Q: What does r2SCAN give for a neutral Pt vacancy (site 2 of 4) in WPt9In2 in P4/mmm (24-atom cell)?
A: The electronic DOS in a window of about ±0.4 eV centered on the Fermi energy is 0.480 states/eV per atom.